Calculated properties

Q: What does r2SCAN+rVV10 give for AsInSe (P$\bar{1}$)?
A: The formation enthalpy is -0.42 eV/atom.